DFT results

CuAl2 [I4/mcm, tetragonal], Mn_Cu + N_i defect complex, θ phase, supercell of 96 sites, pair separation 2.98 Å, 2 common host neighbours, N coordinated by 4 Al / DFT-r2SCAN / relaxation volume change ΔV_rel on pairing: -0.1 Å3 / maximum displacement d_max of the host atoms: 0.18 Å / q_Bader(Mn): -1.60 e / nearest Mn–Cu separation: 2.41 Å / offset Δr(Mn) from the lattice site: 0.04 Å / q_Bader(N): -2.38 e
rock-salt MgO, C(O), net magnetization 3 μB (q = +1), 2 μB (q = 0) / DFT-r2SCAN (remark: the carrier changes its orbital on the way; from an extrapolated curve; such barriers missed their lab check, and real ones can be far lower) / classical electron capture barrier at charge +1 from the configuration coordinate diagram: 1.54 eV